Calculated properties

[DFT (PBEsol)] Cd₂GeSe₄ [I4̄2m, no. 121]: heat of formation = -0.42 eV per atom
[MS-B86bl] HfSnMnN [Cmcm, no. 63] (remark: doubtful: it includes the strain energy of another functional's geometry): heat of formation = 0.06 eV per atom
[HSE06+D3(BJ)] C8H10N2Se6 [P1] (remark: doubtful: it includes the strain energy of another functional's geometry): heat of formation = 0.20 eV per atom
[rSCAN] RhAs [P6₃/mmc, no. 194] (remark: doubtful: it includes the strain energy of another functional's geometry): heat of formation = -0.44 eV per atom
[DFT (r2SCAN)] Li₆PS₅Cl argyrodite: heat of formation = -1.27 eV per atom
[DFT-LDA] NbMoTi₆ [P4/mmm, no. 123] (remark: doubtful: it includes the strain energy of another functional's geometry): heat of formation = 0.08 eV per atom
[hybrid DFT (HSE06)] HfV3C3Si [R3m]: heat of formation = -0.60 eV per atom
[PET-MAD-S 1.6 (machine-learned potential)] Rb₂CuPo₂ [Ibam, no. 72]: heat of formation = -0.63 eV per atom
[DFT (r2SCAN)] BeZnSe₂ [Pmc2₁, no. 26]: heat of formation = -0.87 eV per atom
[DFT-LDA] LaTiZr6 [P-6m2] (remark: doubtful: it includes the strain energy of another functional's geometry): heat of formation = 0.18 eV per atom
[hybrid DFT (HSE06)] WCoNi₂ [I4/mmm, no. 139] (remark: doubtful: it includes the strain energy of another functional's geometry): heat of formation = 0.26 eV per atom
[SCAN] ordered Ta₀.₅Nb₀.₅W₂Mo [P4̄m2, no. 115] (remark: doubtful: it includes the strain energy of another functional's geometry): heat of formation = -0.08 eV per atom